* 4H-silicon carbide (space group P6_3mc, hexagonal), C-on-Si antisite adjacent to C-site Cl (CSi–ClC), 4H polytype, charge 0, spin 1/2, on the hexagonal site of C and the quasi-cubic site of Si, about Cs symmetry, nucleus: Si with 3 C at 1.83 Å, 1 Cl at 2.51 Å and 2 Si at 2.64 to 2.65 Å, with the most spin: HSE06 ∫(ρ↑ − ρ↓) dV over the atom's Voronoi cell 0.328 electrons, atomic s spin population ρs (PAW sphere) 0.016 electrons, l = 1 component of the spin population in the atom's PAW sphere 0.135 electrons, d-orbital spin population in the atom's PAW sphere 0.016 electrons
* aqueous reaction H2O + H12OSi6 (SMILES O[SiH]1[SiH2][SiH2][SiH2][SiH2][SiH2]1) → SiH(OH)2(SiH2SiH2SiH2SiH2SiH3), 1 M in pure H2O, no dissociation, no explicit solvent waters: PBE0-D3(BJ)/SMD//B3LYP-D4 (remark: checked against only a few measurements) ΔG_rxn at 25 °C -61.9 kJ mol⁻¹
* Ru(0001), with a quarter layer of O in hcp hollows (2×2), band of the symmetric N-C stretch of CH3 bonded to N (one mode per cell) at the reacting site after the step SiMe3(NMe2) → SiMe3* + NMe2*, 1.0 nm² cell: PBEsol (remark: not checked against measurements; the product may have lower forms) IIR per cell (E ⊥ surface) 4.4 km/mol
* a shorted capacitor of wurtzite AlN (0001) between Pt(111) electrodes, 8 cation planes thick, fcc Pt strained to fit the film, abrupt single-domain model, with 2/3 N added for each outermost cation at its top interface, polarized away from the top interface, at the interface that the polarization points toward: r2SCAN+rVV10 (remark: not checked against measurements; an electrode reconstructed) number of contacts from film Al to electrode Pt, normalized by interface area 24.0 per nm², minimum distance between Al in the film and Pt in the electrode 2.54 Å, average Al(film)–Pt(electrode) bond length 2.73 Å
* decomposition of HCHO* to HCO* + H* over Ir(111) in the presence of coadsorbed cyclopentadienyl (Cp) at 1.9 nm⁻², 1.61 nm² of surface per periodic cell: rev-vdW-DF2 (remark: not checked against measurements; the layer has a lower arrangement that the search missed) reaction energy with each species adsorbed separately -0.58 eV
* polar orthorhombic hafnium oxide (space group Pca2_1, orthorhombic), Hf-site Ti adjacent to a H interstitial defect (Ti(Hf)–H(i)), charge -3, C1 symmetry, local vibrational mode: the highest of 3: r2SCAN Δω_harm (H→D at the defect) -446.3 cm⁻¹, ratio of harmonic wavenumbers before and after replacing the H atom in the defect with deuterium 1.400
* wurtzite AlN (space group P63mc), Be on Al's site next to Hf on Al's site, charge -1, spin 1/2, about C1 symmetry, nucleus: Al with 4 N at 1.87 to 1.92 Å, 2.97 Å from the atom with the most spin: HSE06 (remark: the isotropic part lacks core polarization) smallest-magnitude principal value of the ²⁷Al hyperfine tensor -2.45 MHz, intermediate-magnitude principal value of the ²⁷Al hyperfine tensor -2.55 MHz, ²⁷Al principal hyperfine constant Aii (largest in magnitude) 15.5 MHz
* tetragonal (P42/nmc) HfO2 with La on 12.5% of the cation sites and compensating vacancies on 3.12% of the O sites, with the dopants filling adjacent cation planes in turn, normal to the polar phase's a axis, stress-free, Hf28La4O62 cell: HSE06 on r2SCAN+rVV10 geometries (remark: not checked against measurements; the tetragonal cell is distorted, and is tetragonal only on average) calculated band gap (counting any defect levels) 5.85 eV
* a-InGaZnO4 (low density, 5.24 g/cc), O atom (neighbours Zn at 2.06 Å (which has 4 O), In at 2.16 Å (5 O), In at 2.21 Å (3 O), In at 2.22 Å (5 O); 3.08 Å from the defect) at an O vacancy holding one H (charge 0; as H on metal; the missing O was bonded to 2 In and 1 Ga; nearest metals Ga at 1.9 Å, In at 2.3 Å, In at 2.4 Å, In at 2.9 Å and Ga at 3.2 Å): LAK on r2SCAN geometries (remark: not checked against measurements; a learned potential made the glass; this form is never the stable one in HSE06) contact hyperfine parameter for O-17 -126 MHz, ¹⁷O hyperfine coupling Axx (smallest-magnitude principal value) -112 MHz, oxygen-17 principal hyperfine parameter A of intermediate magnitude -112 MHz, ¹⁷O hyperfine principal value (largest in magnitude) -153 MHz
* gaseous TaCl4(NEtMe), name: tetrachloro(ethylmethylamido)tantalum: G0W0@ωB97X-D3(BJ)//ωB97X-D3(BJ) (remark: not checked against measurements) vertical ionization energy from occupied level 19 (counted from the HOMO, degenerate levels as one) 24.8 eV, vertical ionization energy from occupied level 20 (counted from the HOMO, degenerate levels as one) 25.0 eV, vertical ionization energy from occupied level 21 (counted from the HOMO, degenerate levels as one) 28.6 eV
* V_Ga–3H near the a-Al2O3/a-InGaZnO4 interface, 2.2 Å deep in a-InGaZnO4, measured from interface 1: HISS (remark: one site in one model; includes a wider rearrangement of the stack; not checked against measurements) total energy gain from adding 3 free H atoms, charge state +3 throughout 13.77 eV, total energy gain from adding 3 free H atoms, charge state +2 throughout 13.72 eV, total energy gain from adding 3 free H atoms, charge state +1 throughout 12.36 eV, binding energy of 3 H relative to free atoms (positive = bound), with the Fermi level at midgap of amorphous InGaZnO4 13.38 eV
* a shorted capacitor of wurtzite Al0.67Sc0.33N (0001) on Pt(111) and under Ti(0001), 8 cation planes thick, ordered alloy with zigzag chains of the rarer cation, fcc Pt and hcp Ti strained to fit the film, single domain, polarized away from the top interface, at the interface that the polarization points toward: r2SCAN+rVV10 (remark: not checked against measurements; an electrode reconstructed; an interface reacted) number of contacts from film Al to electrode Pt, normalized by interface area 7.2 per nm², minimum distance between Al in the film and Pt in the electrode 2.52 Å, average Al(film)–Pt(electrode) bond length 2.53 Å, number of contacts from film Sc to electrode Pt, normalized by interface area 14.5 per nm², minimum distance between Sc in the film and Pt in the electrode 2.70 Å, average Sc(film)–Pt(electrode) bond length 3.11 Å
* O3/GaAs(110)-(OH,H) with one OH on every top Ga and one H on every top As, coverage 0.74 per nm², reacted: O3H (with H from the surface, on As): r2SCAN+rVV10 (remark: not checked against measurements; the surface is metastable, as it has a lower form; other products may be lower) reactive adsorption energy from the gas (negative if exothermic) -2.44 eV
* intermediate in the aqueous cleavage of the Si-N bond of Si(OSi(OH)3)(OH)2-NHSiH3 (a cluster model of nitride with silica on it) by HF with H3PO4, 3 further explicit waters, etchant at 1 mol/L, its parts already together, associative path; at this point: adduct: B3LYP-D4/C-PCM length of the Si–N bond to the leaving group 2.022 Å, internuclear separation R(Si–F) of the new bond 1.692 Å, angle between the newly formed bond and the leaving-group bond 177 degrees
* boron nitride (space group F-43m, cubic), B-site C (CB), net magnetization 1 μB (q = 0), 0 μB (q = -1): DD-r2SCAN (remark: one charge is never the lowest (negative U); such values missed their lab check) relaxation energy in charge state 0, from the equilibrium geometry of charge state -1 3.38 eV, Huang–Rhys factor on the q = 0 potential energy surface, starting from the q = -1 structure 32, energy of the effective phonon mode at charge 0, 1D configuration coordinate for the 0/-1 transition 105 meV, relaxation energy in charge state -1, from the equilibrium geometry of charge state 0 1.26 eV, Huang–Rhys factor on the q = -1 potential energy surface, starting from the q = 0 structure 12, energy of the effective phonon mode at charge -1, 1D configuration coordinate for the 0/-1 transition 104 meV
* β-Si3N4(0001) with 6.0 NH2 and 6.0 NH per nm², gain peak (mostly the antisymmetric Si-N stretch of NH bonded to two Si) in the infrared difference spectrum (after less before, reacting groups only, field normal to the surface, 20 cm-1 line width) of the step N-H* + SiPh(OMe)3 → N-SiPh(OMe)2* + MeOH, 1.5 nm² cell: r2SCAN+rVV10 (remark: such values missed their lab check in r2SCAN+rVV10; the product may have lower forms) harmonic vibrational wavenumber ν̃ 991 cm⁻¹